Simulation summary

ZrMo6P4 in P-6m2 by PBEsol → computed bandgap energy 0.00 eV
(11-20)-oriented MnFe2Ni surface in P3m1, 7.3 Å thick film by PBEsol (remark: doubtful) → WF 4.24 eV
chalcopyrite AgInS2 in I-42d, Mo substituting for Ag, 1 in 8 by PBEsol → substitution energy 2.27 eV
ScRh2Si in I4/mmm, (100) surface, 8.2 Å film by r2SCAN+SOC → electronic DOS in a window of about ±0.2 eV centered on the Fermi energy 0.419 states/eV per atom
CsRbIn2Br4 in C2 by MACE-MPA-0 (machine-learned potential) (remark: doubtful: it relaxed to a cell whose proportions differ from the given one's by over 8%) → transverse acoustic velocity v_T in polycrystalline form 1.003 km/s, Debye temperature derived from elastic moduli 94.19 K
LiC2HO2 in P-1, N-for-O substitution (site 2 of 2), 1 out of 16 by r2SCAN+D3(BJ) (remark: doubtful: the cell isn't fully relaxed) → total spin moment m_s of the cell 1 μB, largest local spin magnetic moment μ_spin 0.471 μB
ZrIr2Si in Cmcm by PBEsol → electronic DOS in a window of about ±0.2 eV centered on the Fermi energy 0.576 states/eV per atom, Voigt–Reuss–Hill shear modulus 104.1 GPa, polycrystalline Young's modulus (Hill) 274.2 GPa, ν_VRH 0.317, polycrystalline longitudinal sound velocity 5.331 km/s, transverse acoustic velocity v_T in polycrystalline form 2.759 km/s
wurtzite-stannite Ag2ZnGeS4 by PBEsol → transverse acoustic velocity v_T in polycrystalline form 2.118 km/s, Debye temperature derived from elastic moduli 257.9 K
IrRhCoAl3 in Pmm2 by PBEsol → electronic DOS in a window of about ±0.4 eV centered on the Fermi energy 0.372 states/eV per atom, largest local spin magnetic moment μ_spin 0.000 μB, electron spin polarization in an energy window around E_F 2.06 %
Au3Al3SeS5 in Cm by r2SCAN+SOC (remark: doubtful) → CBM effective mass 0.31 m_e
(10-11)-oriented La4Ga2Al surface in R-3m, 13.3 Å thick film by SevenNet-l3i5 (machine-learned potential) → surface energy 0.59 J m⁻²
Li2SiTeSe2 in Cmc21 by HSE06 → computed bandgap energy 2.88 eV
Cs4BaSrCd2As4 in I-42m by PBEsol → bulk modulus B 22 GPa
Hf4GaSnN2 in P-6m2 by PET-OMAD-S (machine-learned potential) → Voigt–Reuss–Hill shear modulus 76.89 GPa, polycrystalline Young's modulus (Hill) 197.1 GPa, stiffness matrix element C11 240.2 GPa, stiffness matrix element C12 90.55 GPa, stiffness matrix element C13 115.5 GPa, stiffness matrix element C33 228.3 GPa
Sc2PBi in P63/mmc, As-for-Bi substitution, 1 out of 8 by PBEsol → electronic DOS in a window of about ±0.4 eV centered on the Fermi energy 0.542 states/eV per atom
SrYPt2P2 in P-3m1, neutral Pt-on-Y antisite, supercell of 24 atoms by vdW-DF-cx → electronic DOS in a window of about ±0.4 eV centered on the Fermi energy 0.413 states/eV per atom
La2CuAl6Si4 in R-3m, Sr-for-La substitution, 1 out of 8 by PBEsol → electronic DOS in a window of about ±0.4 eV centered on the Fermi energy 0.284 states/eV per atom
La3Y3ScSe8 in R-3m, neutral La monovacancy, 30-atom supercell, elemental reference states by PET-OMat-S (machine-learned potential) → defect formation enthalpy ΔH_f 1.65 eV
Ta7Ir in Pm-3, neutral Ta vacancy (14-fold site), 32-atom cell, Ta-rich by HSE06 (remark: doubtful: it includes the strain energy of another functional's geometry) → defect formation enthalpy ΔH_f 3.88 eV
Fe2Co2Pd, (101) film, about 11 Å thick (on the ordered crystal's own axes), with Ir for the outermost Co by r2SCAN → electronic DOS in a window of about ±0.2 eV centered on the Fermi energy 0.627 states/eV per atom, electron spin polarization in an energy window around E_F -43.62 %, largest local spin magnetic moment μ_spin 3.177 μB
(110)-oriented wolframite-type MgMoO4 surface in P2/c, 7.2 Å thick film by HSE06 → CBM depth below vacuum 4.19 eV
CdHgSeTe in P-4m2, Al substituting for Cd, 1 in 8 by HSE06 → computed widest gap in the density of states around E_F 0.418 eV, computed ε(lowest unoccupied) − ε(highest occupied) 0.000 eV
Cd3HgTe4 in Pmm2, neutral Te monovacancy (next to 2 Cd and 2 Hg), supercell of 32 atoms by HSE06 → computed widest gap in the density of states around E_F 1.462 eV, computed ε(lowest unoccupied) − ε(highest occupied) 1.462 eV; vs experimental value: Cd0.75Hg0.25Te (alloy, F-43m): optical gap 1.15 eV (film, electrodeposited as x = 0.72, annealed at 300 C with Hg loss, optical absorption)
SrAu5Ga in I-4m2 by HSE06 → electronic DOS in a window of about ±0.2 eV centered on the Fermi energy 0.259 states/eV per atom
Y2CF2, (11-20) film, about 7 Å thick (on the ordered crystal's own axes), with Sc for the outermost Y by r2SCAN → computed direct band gap 2.107 eV
Ca2Sn2AsP in P4mm, (110) surface, 5.9 Å film by r2SCAN → surface energy 0.46 J m⁻²
α-Ti in P63/mmc by HSE06 → electronic DOS in a window of about ±0.2 eV centered on the Fermi energy 0.561 states/eV per atom, mean carrier speed at the Fermi energy 4.445 10⁵ m/s
MgVO3 in Cmcm, Cl-for-O substitution (2-fold site), 1 out of 18 by HSE06 → cell parameter a 5.291 Å, length of lattice vector b 10.24 Å, lattice constant c 5.249 Å, average nearest-neighbor distance at the doped site 2.303 Å, volumetric strain based on volume per atom 2.941 %
(110)-oriented Pt3Cu surface in P4/mmm, 9.7 Å thick film by HSE06 → WF 5.51 eV
MgScIrPt in P4mm by HSE06 → electronic DOS in a window of about ±0.4 eV centered on the Fermi energy 0.184 states/eV per atom
(110)-oriented TaNbVW surface in F-43m, 4.5 Å thick film by HISS+SOC → computed bandgap energy 0.00 eV
(10-10)-oriented Ni2AgIn surface in P-3m1, 5.8 Å thick film by PBEsol → WF 4.27 eV